Formula  Space group  Case  Theory  Remark  Result
reaction TaH3Cp2(g) + 4 SiHCl3(g) + 13/6 H2(g) → TaSi2(s) + 10/3 CH3CCH(g) + 2 SiCl2(g) + 8 HCl(g)  -  -  rev-vdW-DF2  this method missed its lab check, putting depositions too far uphill  electronic reaction energy 12.72 eV; reaction free energy with each gas at 1 bar (200 °C) 7.62 eV; reaction free energy with each gas at 1 bar (300 °C) 6.59 eV; reaction free energy with each gas at 1 bar (400 °C) 5.56 eV
zinc-blende ZnS  F4̄3m  aluminum-vacancy pair (Al(Zn)–Va(Zn)), charge -1, atom: Al with 4 S at 2.21 to 2.30 Å, part of the defect  r2SCAN  -  Bader charge of Al (ground state) 2.28 e